Calculated properties

When the copper–lithium complex (Cu_Zn–Li_i) in wurtzite ZnO (charge +1, C1 symmetry) is calculated with PBEsol at r²SCAN's lattice, the length of the shortest Li–O bond at the defect center is 1.876 Å.